| Compound | Space group | Method | Remark | Calculated band gap [eV] |
|---|---|---|---|---|
| Cu2SiSe3 | Imm2 | DFT-r2SCAN | - | 0.00 |
| Nd5Co19B6 | P6/mmm | DFT-r2SCAN | 4f levels left out | 0.00 |
| MnCr2HfS6 | R3 | DFT-HSE06 | - | 1.36 |
| Ca3Se2S | P-3m1 | DFT-HSE06 | - | 3.00 |